DFT results

rev-vdW-DF2//r2SCAN+rVV10 predicts that tetrakis(dimethylamido)hafnium adsorbed on a full inhibitor layer of pinacolborane (bound by HBpin → BC6H12O2* + ½ H2; 2.7 per nm²) on pristine W(110) (surface cell area 1.48 nm²) (remark: not checked against measurements) has a molecular adsorption energy (negative if bound) of -0.66 eV.
r2SCAN+rVV10 predicts that RuO4 adsorbed on CoSi2(111) terminating in a Si-Co-Si sandwich layer, without adsorbates (surface cell area 1.10 nm²) (remark: not checked against measurements) has a molecular adsorption energy (negative if bound) of -5.99 eV.
rev-vdW-DF2//r2SCAN+rVV10 gives WCl5 adsorbed on a full inhibitor layer of bis(dimethylamino)dimethylsilane (bound by SiMe2(NMe2)2 → SiC4H12N* + C2H6N*; 1.1 per nm²) on bare TiN(100) (1.78 nm² cell) (remark: not checked against measurements; its electronic state is in doubt) a molecular adsorption energy (negative if bound) of -2.61 eV.
r2SCAN+rVV10 predicts that Si(NCO)4 adsorbed on a full inhibitor layer of (dimethylamino)trimethylsilane (bound by SiMe3(NMe2) + H* → SiC3H9* + C2H7N; 2.8 per nm²) on amorphous SiO2 with 4.1 OH per nm² (1.45 nm² cell) (remark: not checked against measurements; one patch of a glass that a learned potential made; the slab has a lower form) has a molecular adsorption energy (negative if bound) of -0.79 eV.
RPBE//r2SCAN+rVV10 predicts that (1,3-cyclohexadiene)(methylcyclopentadienyl)iridium adsorbed on pristine Cu(111) (surface cell area 0.88 nm²) (remark: not checked against measurements) has a molecular adsorption energy (negative if bound) of 0.48 eV.
r2SCAN+rVV10 predicts that (cyclopentadienyl)tris(dimethylamido)hafnium adsorbed on a-HfO2 surface covered with fluorine at 6.7 atoms/nm² (surface cell area 1.19 nm²) (remark: not checked against measurements; one patch of a glass that a learned potential made; the slab has a lower form) has a molecular adsorption energy (negative if bound) of -2.39 eV.
rev-vdW-DF2//r2SCAN+rVV10 gives tris(acetylacetonato)ruthenium adsorbed on a full inhibitor layer of bis(dimethylamino)dimethylsilane (bound by SiMe2(NMe2)2 → SiC6H17N2* + ½ H2; 1.9 per nm²), less one molecule per cell, on pristine Ru(0001) (surface cell area 1.57 nm²) (remark: not checked against measurements; it binds more strongly between the inhibitors) a molecular adsorption energy (negative if bound) of -1.19 eV.
optB88-vdW//r2SCAN+rVV10 predicts that H2 adsorbed on a full inhibitor layer of (diethylamino)trimethylsilane (bound by SiMe3(NEt2) → C4H10N* + SiC3H9*; 1.3 per nm²) on pristine Mo(110) (surface cell area 1.54 nm²) (remark: r2SCAN+rVV10 missed its lab check on layers' densities and losses) has a molecular adsorption energy (negative if bound) of -0.12 eV.
r2SCAN+rVV10 gives MoCl5 adsorbed on a full inhibitor layer of aniline (bound by aniline → aniline*; 1.3 per nm²) on bare Ir(111) (1.59 nm² cell) (remark: not checked against measurements) a molecular adsorption energy (negative if bound) of -4.45 eV.
r2SCAN+rVV10 gives H2 adsorbed on β-Si3N4(0001) with 6.0 OH and 6.0 NH per nm², carrying the product of Ru(chd)(CO)3 → Ru(chd)(CO)2* + CO (surface cell area 1.50 nm²) (remark: not checked against measurements; the reference surface relaxed to a lower form; the slab has a lower form) a molecular adsorption energy (negative if bound) of -0.08 eV.
HSE06-D3(BJ)//r2SCAN+rVV10 gives bis(ethylbenzene)molybdenum adsorbed on a-Al2O3 surface covered with fluorine at 7.2 atoms/nm² (surface cell area 2.22 nm²) (remark: not checked against measurements; a structure isn't fully relaxed; one patch of a glass that a learned potential made; the slab has a lower form) a molecular adsorption energy (negative if bound) of -1.40 eV.